## substrate-free ZrO2 film 5 cation layers thick, cut parallel to the (101) plane of the tetragonal P42/nmc crystal, planes indexed using lattice constants 3.6, 3.6, 5.2 Å, after adsorption of 6 H2O on each face of the 45 Å² cell
r²SCAN+rVV10 results
remark: not checked against measurements
mean cation Bader charge in cation layer 1 (counted from the surface, mean of both faces): 2.69 e
mean cation Bader charge in cation layer 2 (counted from the surface, mean of both faces): 2.69 e
mean cation Bader charge in cation layer 3 (counted from the surface, mean of both faces): 2.69 e

## a free-standing (100) film of 6 cation layers cut from antipolar orthorhombic (Pbca) HfO2, indexed on a 10.0 × 5.2 × 5.0 Å cell, with 1 × (O replaced by NH) on each face per 26 Å² cell
r²SCAN+rVV10 results
remark: not checked against measurements
mean cation Bader charge in cation layer 1 (counted from the surface, mean of both faces): 2.56 e
mean cation Bader charge in cation layer 2 (counted from the surface, mean of both faces): 2.65 e
mean cation Bader charge in cation layer 3 (counted from the surface, mean of both faces): 2.66 e